First-principles data

When rhombohedral O11 Ta2 W2 (R3̄m) is calculated with DD-r²SCANH, the calculated Eg (direct) is 5.399 eV.

We ran HSEsol on tetragonal N1 Ta1 (I4₁md) (+2.4% biaxial strain in the (001) plane, other dimensions held) and found that its calculated Eg (direct) is 1.188 eV.

We ran DFT (r2SCAN) on Sr4Br3Cl5 (Pm) and found that its calculated Eg (direct) is 5.599 eV.

When trigonal Hf1 Pt3 S8 (P3̄m1) (+3% biaxial strain in the (0001) plane) is calculated with optB88-vdW, the calculated Eg (direct) is 0.918 eV.

We ran EV93 on β-Ge3N4 (P63/m) (+2.4% shear strain between [1-100] and [11-20]) and found that its calculated Eg (direct) is 2.546 eV.

We ran ωB97X on B4 MgSe (+1.5% uniaxial strain along [1-100]) and found that its calculated Eg (direct) is 7.965 eV. Experimentally, unstrained MgSe (zinc blende, F-43m) has a band gap of 4.05 eV (300 K).

When trigonal Cd2 Mg3 S6 Zn1 (P3m1) is calculated with HISS, the calculated Eg (direct) is 3.293 eV.

When monoclinic Br1 Cl2 Tl1 (Cm) (at 3 GPa) is calculated with B1WC, the calculated Eg (direct) is 2.901 eV.

When trigonal Al1 Ge1 Sb1 Se1 (P3m1) is calculated with TPSSh, the calculated Eg (direct) is 1.287 eV.

When orthorhombic O7 Si2 Sr1 Ti1 (Cmcm) (-0.75% uniaxial strain along [001]) is calculated with GW (G₀W₀@HSE06), the calculated Eg (direct) is 7.429 eV.

We ran WC on trigonal Ba2 H2 Se1 (P3̄m1) and found that its calculated Eg (direct) is 2.289 eV.

When rhombohedral Li3 S3 Ta1 Te1 (R3m) is calculated with hybrid DFT (HSE06), the calculated Eg (direct) is 3.740 eV and the harmonic mean of the directional hole effective masses is 1.738 m0.

We ran MS1 on wurtzite SiGe (P6₃mc) (-2.4% biaxial strain in the (0001) plane) and found that its calculated Eg (direct) is 1.510 eV.

We ran DFT (LDA) on beta-TeO₃ (-2% biaxial strain in the (0001) plane) and found that its calculated Eg (direct) is 1.704 eV.

We ran hybrid DFT (HSE06) on tetragonal Al2 As2 In1 N1 (I4̄m2) (+3% biaxial strain in the (001) plane) and found that its calculated Eg (direct) is 0.723 eV.

When rhombohedral Al1 B1 N2 (R3m) (at 3 GPa) is calculated with hybrid DFT (HSE06), the calculated Eg (direct) is 5.471 eV.

We ran DD-r²SCANH on monoclinic Br1 Sc1 Te1 (C2/m) and found that its calculated Eg (direct) is 3.125 eV.

We ran DFT (PBEsol) on tetragonal K1 O2 Sc1 (P4/nmm) and found that its calculated Eg (direct) is 3.700 eV.

We ran AK13 on beta-SiC (+0.5% biaxial strain in the (110) plane) and found that its calculated Eg (direct) is 5.145 eV. When unstrained SiC (3C, F-43m) is measured, the smallest direct gap is 6.0 eV (298 K).

We ran GW (G₀W₀@r²SCAN) on rhombohedral Nb1 Rb3 Se1 Te3 (R3m) (+1.2% biaxial strain in the (0001) plane) and found that its calculated Eg (direct) is 2.694 eV.

We ran hybrid DFT (HSE06) on Hg4ZnS5 (I-4m2) and found that its calculated Eg (direct) is 0.754 eV.

We ran optB88-vdW on monoclinic InSe (C2/m) (+3.38% shear strain between [010] and [100]) and found that its calculated Eg (direct) is 1.045 eV. In experiments on unstrained InSe (rhombohedral, R3m), the smallest direct gap is 1.35 eV.

When monoclinic Bi1 Se1 Te1 (C2/m) is calculated with PBEsol+D3(BJ) (remark: doubtful: the gap is so narrow that the bands may be crossed or inverted), the calculated Eg (direct) is 0.128 eV.

When LiCaAs (P4/nmm) is calculated with hybrid DFT (HSE06), the calculated Eg (direct) is 1.836 eV.

We ran r²SCAN0 on ZnAl2GeO6 (P-3m1) and found that its calculated Eg (direct) is 1.652 eV.

When tetragonal Cs1 K1 Se1 (P4₂/mmc) (on the lattice of CsRbSe) is calculated with hybrid DFT (HSE06), the calculated Eg (direct) is 2.520 eV.

We ran B3PW91 on trigonal Al1 N6 Sc5 (P3̄m1) and found that its calculated Eg (direct) is 2.631 eV.

When triclinic F2 Ni1 O2 (P1̄) (+1.2% uniaxial strain along [010]) is calculated with optB86b-vdW, the calculated Eg (direct) is 0.804 eV.

We ran hybrid DFT (HSE06) on tetragonal As1 B2 P1 (I4̄2d) (-1.5% uniaxial strain along [110]) and found that its calculated Eg (direct) is 1.955 eV.

When Zn3MoO6 (R-3) is calculated with hybrid DFT (HSE06), the calculated Eg (direct) is 3.320 eV.

When ZnAl2SnN4 (I-4) is calculated with SCAN0, the calculated Eg (direct) is 4.002 eV.

When AgAuI2 (P63/mmc) is calculated with hybrid DFT (HSE06), the calculated Eg (direct) is 2.174 eV.